| Crystal | Symmetry | Case | lab value | Theory | Result |
|---|---|---|---|---|---|
| C3 Ge1 Pb3 Sn1 | Pm, no. 6 | - | - | DFT-PBEsol | lattice constant a 6.811 Å; lattice constant b 3.768 Å; lattice constant c 6.844 Å; density 8.509 g/cm³; mean distance to the nearest neighbour 2.305 Å; β of the conventional cell 109.4 ° |
| Mg1 O2 Sn1 | P2₁/m, no. 11 | - | - | DFT-PBEsol | mean electron effective mass 0.64 m_e |
| ScAlN2 | P3m1 | - | - | DFT-HSE06 | calculated smallest direct gap 4.528 eV |
| CuAu-ordered InGaP₂ | P-4m2, no. 115 | +1.5% uniaxial strain along [110] | - | GFN1-xTB (tight binding) | energy relative to the unstrained cell 1.025 meV/atom; uniaxial stress, positive in tension 0.941 GPa |
| Al2 Ga1 In1 O6 | R3, no. 146 | +1% biaxial strain in the (0001) plane | - | SevenNet-0 (machine-learned potential) | volume 10 Å³/atom |
| Cr1 Fe3 Sc2 Si4 | Pma2, no. 28 | - | - | DFT-PBE | volume 13 Å³/atom |
| Er1 S1 | F-43m, no. 216 | -1.5% biaxial strain in the (001) plane | - | PET-OMat-S (machine-learned potential) | energy relative to the unstrained cell 2.799 meV/atom; mean in-plane stress, positive in tension -1.070 GPa |
| SrBaPb2S6 | I-42m | at 1 GPa | - | PET-OMAD-S (machine-learned potential) | volume 27 Å³/atom |
| Mn1 Pd2 Sb1 | Fm-3m, no. 225 | on the lattice of MnCo2Sb | unstrained Mn1 Pd2 Sb1 (L2_1 Heusler, Fm-3m): saturation moment per atom = 1.1 μB | PW91 | net magnetic moment 1.0 μB/atom |
| SnHfS3 | Pnma | -1% uniaxial strain along [010] | - | SevenNet-l3i5 (machine-learned potential) | energy relative to the unstrained cell 0.607 meV/atom; uniaxial stress, positive in tension -0.770 GPa |
| Ca1 Zn2 | P6/mmm, no. 191 | - | - | DFT-PBE | density of states within about 0.4 eV of the Fermi level 0.619 states/eV per atom |
| Ag1 H2 Li1 | Pmn2₁, no. 31 | - | - | DFT-r2SCAN | calculated band gap 2.0 eV |
| Mo2S2SeTe | P3m1 | -2% uniaxial strain along [0001] | - | PBE+D3(BJ) | volume 19 Å³/atom |
| Au1 Cu1 Sn2 | P3m1, no. 156 | -1.2% biaxial strain in the (0001) plane | - | CHGNet 0.3.0 (machine-learned potential) | volume 21 Å³/atom |
| Al1 Ti1 | P4/mmm, no. 123 | on the lattice of MnAl | - | DFT-r2SCAN | density of states within about 0.2 eV of the Fermi level 0.729 states/eV per atom; mean Fermi velocity 4.382 10⁵ m/s |
| C1 N5 Ta2 W4 | P3m1, no. 156 | - | - | DFT-PBE | volume 11 Å³/atom |
| spinel MnGa₂O₄ | - | - | ordered moment = 3.6 μB (spinel, for Mn, Mn2+ on tetrahedral A sites, neutron diffraction) | vdW-DF-cx | largest spin moment on one atom 4.484 μB |
| Nb1 S4 Ti1 | R-3m, no. 166 | - | - | DFT-PBEsol | volume 16 Å³/atom |
| Co1 Mn2 Ni2 | I4mm, no. 107 | - | - | MACE-MPA-0 (machine-learned potential) | volume 11 Å³/atom |
| Li3N-type Na₃N | - | +3.38% shear strain between [0001] and [1-100] | - | SevenNet-0 (machine-learned potential) | energy relative to the unstrained cell 1.086 meV/atom; shear stress 0.496 GPa |
| Sn3 Te4 Zn1 | Pm-3m, no. 221 | - | - | DFT-PBE | bulk modulus 42 GPa |
| W4N3 | I4/mmm | - | - | DFT-PBEsol | formation energy -0.1 eV/atom |
| thortveitite-type Mn₂P₂O₇ | C2/m, no. 12 | -0.5% biaxial strain in the (100) plane | - | DFT (LDA) | largest spin moment on one atom 4.364 μB; energy relative to the unstrained cell 0.437 meV/atom; mean in-plane stress, positive in tension -1.050 GPa |
| Al1 Ga1 N2 | I-42d, no. 122 | - | - | HSE06@PBE | calculated smallest direct gap 4.237 eV |